Computed values

* Ag₇Nb₈O₂₄ [No. 6]: r²SCAN (remark: the magnetic order is undecided) magnetic moment per atom 0.03 μB/atom
* Rh₃Au₂Al₄ [No. 139]: r²SCAN cell volume per atom 14.3 Å³ per atom
* Ho₂Ac(OH)₉ [No. 176]: HSE density ρ 5.95 g/cm3
* Ac2Zr2O7 [P21]: HSE magnetic moment per atom 0.00 μB/atom